Compound & Space group & System & Functional & Remark & log₁₀ D$_{tr}$ of Fe (or upper bound) at 1200 K for a vacancy fraction of 2% on its sublattice (universal-potential MD) [cm²/s] \\
\hline
C15 ZrFe$_2$ & Fd$\bar{3}$m, No. 227 & element: Fe, temperature: 1200, vacancies: 2 & PET-OMat, by classical dynamics & an upper limit & -8.55 \\